Calculated properties

- Cs4Li3F7 in C2: DD-r2SCANH with spin-orbit coupling bandgap difference (lowest direct − fundamental, DD-r2SCANH) 0.00 eV
- Na2BaZnV2O8 in P-3m1: DD-r2SCANH with spin-orbit coupling bandgap difference (lowest direct − fundamental, DD-r2SCANH) 0.14 eV
- As1 H1 O2 in #35: DD-r2SCANH with spin-orbit coupling bandgap difference (lowest direct − fundamental, DD-r2SCANH) 0.04 eV
- tetragonal LaOF in #129: DD-r2SCANH with spin-orbit coupling bandgap difference (lowest direct − fundamental, DD-r2SCANH) 0.12 eV
- O4 S1 Sc4 Se1 in #10: DD-r2SCANH with spin-orbit coupling bandgap difference (lowest direct − fundamental, DD-r2SCANH) 0.80 eV
- beta-PbO in Pbcm: DD-r2SCANH with spin-orbit coupling bandgap difference (lowest direct − fundamental, DD-r2SCANH) 0.19 eV
- scheelite-type CsReO4: DD-r2SCANH with spin-orbit coupling bandgap difference (lowest direct − fundamental, DD-r2SCANH) 0.00 eV
- Be2 O4 Si1 in #148: DD-r2SCANH bandgap difference (lowest direct − fundamental, DD-r2SCANH) 0.06 eV
- As1 O5 Ta1 in #29: DD-r2SCANH with spin-orbit coupling bandgap difference (lowest direct − fundamental, DD-r2SCANH) 0.00 eV
- SrBr2·2H2O in #15: DD-r2SCANH with spin-orbit coupling bandgap difference (lowest direct − fundamental, DD-r2SCANH) 0.00 eV
- Ag1 Li1 O2 in #67: DD-r2SCANH with spin-orbit coupling bandgap difference (lowest direct − fundamental, DD-r2SCANH) 0.32 eV
- orthorhombic SiS2: DD-r2SCANH bandgap difference (lowest direct − fundamental, DD-r2SCANH) 0.37 eV
- In1 Li1 O2 in #166: DD-r2SCANH with spin-orbit coupling bandgap difference (lowest direct − fundamental, DD-r2SCANH) 0.12 eV
- F6 Rb2 Se1 in #225: DD-r2SCANH with spin-orbit coupling bandgap difference (lowest direct − fundamental, DD-r2SCANH) 0.12 eV
- beta-Li2BeSiO4: DD-r2SCANH bandgap difference (lowest direct − fundamental, DD-r2SCANH) 0.29 eV
- Ca2 Cd1 F6 in #71: DD-r2SCANH with spin-orbit coupling bandgap difference (lowest direct − fundamental, DD-r2SCANH) 0.08 eV
- rhombohedral CsGeI3: DD-r2SCANH with spin-orbit coupling bandgap difference (lowest direct − fundamental, DD-r2SCANH) 0.00 eV
- Cd1 Cu1 I3 in #164: DD-r2SCANH with spin-orbit coupling bandgap difference (lowest direct − fundamental, DD-r2SCANH) 0.47 eV
- LuMoO4Cl in P-1: DD-r2SCANH with spin-orbit coupling bandgap difference (lowest direct − fundamental, DD-r2SCANH) 0.29 eV
- Cs2SeBr6 in Fm-3m: DD-r2SCANH with spin-orbit coupling bandgap difference (lowest direct − fundamental, DD-r2SCANH) 0.24 eV
- Ge2 O6 Si1 in #5: DD-r2SCANH with spin-orbit coupling bandgap difference (lowest direct − fundamental, DD-r2SCANH) 0.09 eV
- As1 Bi1 O4 in #141: DD-r2SCANH with spin-orbit coupling bandgap difference (lowest direct − fundamental, DD-r2SCANH) 0.05 eV
- S3 Sc1 Si1 in #148: DD-r2SCANH bandgap difference (lowest direct − fundamental, DD-r2SCANH) 0.09 eV
- Cd1 Ge2 I6 in #162: DD-r2SCANH with spin-orbit coupling bandgap difference (lowest direct − fundamental, DD-r2SCANH) 0.25 eV
- tetragonal YOCl: DD-r2SCANH with spin-orbit coupling bandgap difference (lowest direct − fundamental, DD-r2SCANH) 0.00 eV
- Cd1 Mg1 O4 Rb4 in #23: DD-r2SCANH with spin-orbit coupling bandgap difference (lowest direct − fundamental, DD-r2SCANH) 0.09 eV
- Br2 Cl4 K2 Zr1 in #128: DD-r2SCANH with spin-orbit coupling bandgap difference (lowest direct − fundamental, DD-r2SCANH) 0.00 eV
- Al2 Ca1 O4 in #11: DD-r2SCANH bandgap difference (lowest direct − fundamental, DD-r2SCANH) 0.02 eV
- Na2MoO4 in Cmcm: DD-r2SCANH with spin-orbit coupling bandgap difference (lowest direct − fundamental, DD-r2SCANH) 0.09 eV
- CsLiF2 in C2/c: DD-r2SCANH with spin-orbit coupling bandgap difference (lowest direct − fundamental, DD-r2SCANH) 0.01 eV
- Br1 La1 O1 in #129: DD-r2SCANH with spin-orbit coupling bandgap difference (lowest direct − fundamental, DD-r2SCANH) 0.00 eV
- F1 N1 Si1 in #29: DD-r2SCANH bandgap difference (lowest direct − fundamental, DD-r2SCANH) 0.12 eV